Computed values

B2 CoAl (Pm-3m), (110) surface, 8.1 Å film; DFT-PBE; workfunction 4.8 eV
monoclinic Cu1 S4 Zn1(001) slab (P2₁/c), 5.9 Å thin film; DFT-PBEsol; workfunction 5.3 eV
ZrPtSi2 (Pmn21), (100) surface, 4.1 Å film; DFT-PBEsol; workfunction 4.5 eV
tetragonal ordered Ta₀.₅Nb₀.₅C(110) slab (P4/mmm), 4.5 Å thin film; PBE+SOC; workfunction 3.3 eV